crystal, symmetry, case, method, remark, isotropic ²⁹Si hyperfine coupling a [MHz], axial ²⁹Si hyperfine coupling b (A∥ = a + 2b) [MHz]
diamond cubic Si, Fd-3m, "Bi on Si's site next to a vacancy of Si, charge -1, spin 1, about C3v symmetry, nucleus: Si with 3 Si at 2.34 to 2.36 Å, with the most spin, mean of 3 alike", HSE, the isotropic part lacks core polarization, -168, -18.6
3C-SiC, F-43m, "N on C's site next to a vacancy of Si, 3C polytype, charge -1, spin 1, about C3v symmetry, nucleus: Si with 4 C at 1.82 to 1.91 Å, 1.82 Å from the atom with the most spin, mean of 3 alike", PBEsol on HSE06 geometries, the isotropic part lacks core polarization, 9.84, 0.02